[rev-vdW-DF2] CH2CN adsorbed on the Hf/N-terminated HfN(100) surface: closest C(ads)–Hf(surf) contact = 2.49 Å, closest N(ads)–Hf(surf) contact = 2.30 Å, carbon–hydrogen bond length in the adsorbate = 1.10 Å, intramolecular C–C bond length of the adsorbed species = 1.39 Å, carbon–nitrogen bond length in the adsorbate = 1.19 Å